| Crystal | Space group | System | Method | Remark | Result |
|---|---|---|---|---|---|
| stannite-type SnCdCu2Te4 | - | ε_[100] = +2.25%, uniaxial | PET-MAD-S 1.6 (machine-learned potential) | - | strain energy per atom 1.426 meV/atom; uniaxial normal stress (compression negative) 0.694 GPa |
| GaCa2Sr | P4/mmm | - | LDA | without LO-TO splitting | maximum zone-center phonon frequency (no LO-TO splitting) 174 1/cm |
| SrClBr | P4/nmm | - | WC | - | computed Eg 4.15 eV |
| PbPtF6 | R-3 | same cell size and shape as NiPbF6 | r2SCAN | - | lowest optical-branch frequency at the BZ center (negative for an imaginary mode) 79.83 1/cm |
| Sn2AsTe | R-3m | - | r2SCAN | - | ρ × λ parallel to the c axis 12.62 10⁻¹⁶ Ω m² |
| NiPtCo2Ru2 | P4/mmm | - | PET-OMat-S (machine-learned potential) | - | enthalpy of formation 0.20 eV atom⁻¹ |
| IrPbCsH6 | P3m1 | same cell size and shape as RbPbIrH6 | PBEsol | without LO-TO splitting | maximum zone-center phonon frequency (no LO-TO splitting) 2055 1/cm |
| La2Al2SeS3 | Cm | - | BEEF-vdW | - | reciprocal of the direction-averaged inverse hole effective mass 0.389 m_0; shear modulus (VRH average) 37.71 GPa; Hill-averaged Young's modulus 93.62 GPa; frequency of the highest optical mode at Γ in the computed cell 372.7 1/cm; excess enthalpy over a mechanical mixture of Pm LaAlSe2 and Pm LaAlS2 22.22 meV/atom; VRH Poisson's ratio 0.241 |
| Cd4SiGeO8 | F-43m | on the lattice of Zn4SiGeO8 | PBEsol | - | ε(0) 8.6 |
| ThNF | R-3m | - | SevenNet-0 (machine-learned potential) | - | V/N 15.8 Å³/atom |
| Au2Ag6Te3Se | R3 | - | HSE06 | - | effective mass of electrons 0.24 m_0 |
| BiIrHf | F-43m | same cell size and shape as HfCoBi | r2SCAN | - | average nearest-neighbor distance 2.663 Å; average Ir-site bond length (8 nearest neighbors) 2.663 Å |
| Sr3Sc2O6 | I4/mmm | - | HISS+SOC | - | computed direct gap Eg,dir 4.707 eV |
| ordered LaI2.5Br0.5 | Amm2 | - | HSE06+D3(BJ) | - | computed Eg 2.55 eV |
| In2Sc2N | R-3m | - | MACE-MPA-0 (machine-learned potential) | - | V/N 19.1 Å³/atom |
| RuLuKH6 | F-43m | - | r2SCAN | - | lowest optical-branch frequency at the BZ center (negative for an imaginary mode) 82.89 1/cm; mean electronic dielectric constant ε∞ 4.849; n∞ (orientational average) 2.202; double refraction (ne − no) 0.000 |
| CsLi2Cl3 | Immm | - | PBEsol | - | lowest optical-branch frequency at the BZ center (negative for an imaginary mode) 57.88 1/cm |
| RhSbS | P213 | - | HSE06 | - | computed Eg 1.50 eV |
| Au2CuPS4 | I-4 | - | r2SCAN | without LO-TO splitting | maximum zone-center phonon frequency (no LO-TO splitting) 442 1/cm |
| Ga5AlAs2Sb4 | P3m1 | - | HSE06 | without LO-TO splitting | maximum zone-center phonon frequency (no LO-TO splitting) 340 1/cm |
| CdAg2SiS3Se | Cm | - | DSH | - | computed direct gap Eg,dir 2.312 eV |
| Cu2ZnY3 | P4/mmm | - | PBEsol | - | K0 75 GPa |
| AgLiSe | F-43m | - | PBEsol | - | V/N 19.1 Å³/atom |
| Pb3HgTe4 | P4/mmm | - | GFN1-xTB (tight binding) | - | K0 88 GPa |
| Zn3S2Se | R3m | (0001)-plane biaxial strain: +1.5% | optPBE-vdW | - | V/N 22.0 Å³/atom |
| Cd3ZnMg2S2Se4 | P1 | - | PBEsol | - | longitudinal acoustic velocity (polycrystalline average) 4.136 km/s; aggregate shear-wave velocity VS 1.942 km/s; ΘD (elastic) 221.9 K |
| La2SeF2Cl2 | R-3m | - | rVV10 | - | reciprocal of the direction-averaged inverse hole effective mass 0.975 m_0; shear modulus (VRH average) 22.98 GPa; Hill-averaged Young's modulus 58.77 GPa; C11 126.7 GPa; C12 61.58 GPa |
| AuCu4Lu | F-43m | - | PBEsol | - | lowest optical-branch frequency at the BZ center (negative for an imaginary mode) 94.48 1/cm |
| WMoNb3 | Cmcm | - | LDA | - | density of states N(E) averaged over approximately EF ± 0.4 eV 0.871 states/eV per atom |
| Rb2CsAt3 | P-3m1 | +1% biaxial strain in (0001), no Poisson relaxation | r2SCAN | - | computed Eg 3.57 eV |
| GaPd2Mg | Cmcm | - | r2SCAN+SOC | - | enthalpy of formation -0.70 eV atom⁻¹ |
| PbSnPt2Mg4Sr2 | Amm2 | - | optB88-vdW | - | computed Eg 0.00 eV |